Calculated properties

the gas-phase dissociative electron attachment e⁻ + HfMe(NMe2)2 → HfMe(NMe2) + NMe2⁻; B2GP-PLYP-D3(BJ)//ωB97X-D3(BJ) (remark: not checked against measurements; the spin-orbit correction may lower a closed shell slightly too much); thermochemical threshold at 0 K: 3.45 eV
the gas-phase ion-pair formation e⁻ + Ta(NtBu)(NEtMe)3 → Ta(NEtMe)3⁺ + NtBu⁻ + e⁻; ωB97M-V//ωB97X-D3(BJ) (remark: not checked against measurements); thermochemical threshold at 0 K: 10.75 eV
gas-phase dissociative ionization e⁻ + TiCp(NH2)2 → TiCp(NH2)⁺ + NH2 + 2 e⁻; B2GP-PLYP-D3(BJ)//ωB97X-D3(BJ) (remark: not checked against measurements); thermochemical threshold at 0 K: 9.88 eV
dissociative attachment process e + FNO2 → O⁻ + FNO in the gas phase; B2GP-PLYP-D3(BJ)//ωB97X-D3(BJ) (remark: not checked against measurements); thermochemical threshold at 0 K: 1.45 eV